OsSb2O7 (P2_1/c) | r2SCAN+rVV10 | density: 8.11 g/cm^3 | energy relative to competing phases: 18 meV per atom | atomization energy per atom: 4.78 eV/atom | density of states at the Fermi level: 0.03 per eV per atom
Au2O3Se3S (P1) | r2SCAN+rVV10 | density: 6.28 g/cm^3 | energy relative to competing phases: 3 meV per atom | atomization energy per atom: 3.59 eV/atom
Sb2B4O5F8 (P1) | r2SCAN+rVV10 | density: 3.68 g/cm^3 | energy relative to competing phases: 30 meV per atom | atomization energy per atom: 5.33 eV/atom
Mg3La2Ge3 (Pbam) | DFT (r2SCAN) | density: 4.81 g/cm^3 | energy relative to competing phases: 61 meV per atom | atomization energy per atom: 3.72 eV/atom | density of states at the Fermi level: 0.07 per eV per atom
monoclinic NbLaO4 | DFT (r2SCAN) | density: 5.85 g/cm^3 | energy relative to competing phases: -84 meV per atom | atomization energy per atom: 7.05 eV/atom; vs expt.: density = 5.906 g/cm³ (monoclinic, powder, X-ray density, XRD unit cell)
HfNa2SiO5 (P2_1/c), no spin | DFT (r2SCAN) | density: 4.95 g/cm^3 | atomization energy per atom: 6.03 eV/atom
GaCrMoTe4 (R3m) | r2SCAN+rVV10 | density: 6.81 g/cm^3 | energy relative to competing phases: 64 meV per atom | atomization energy per atom: 3.58 eV/atom
Zn5Ta3Ba (P-6m2) | DFT (r2SCAN) | density: 9.08 g/cm^3 | energy relative to competing phases: 261 meV per atom | atomization energy per atom: 3.61 eV/atom | density of states at the Fermi level: 0.50 per eV per atom
TaAs (P6_3/mmc) | DFT (r2SCAN) | density: 12.30 g/cm^3 | atomization energy per atom: 5.94 eV/atom | density of states at the Fermi level: 0.302 per eV per atom
SnIrNiMnV4 (Pmmm) | DFT (r2SCAN) | density: 9.24 g/cm^3 | energy relative to competing phases: 134 meV per atom | atomization energy per atom: 4.87 eV/atom | density of states at the Fermi level: 0.62 per eV per atom
Zr5Sc2O10Se2S (R3m) | r2SCAN+rVV10 | density: 5.46 g/cm^3 | atomization energy per atom: 7.09 eV/atom
GaMo3O6 (R-3) | DFT (r2SCAN) | density: 6.21 g/cm^3 | energy relative to competing phases: 71 meV per atom | atomization energy per atom: 5.56 eV/atom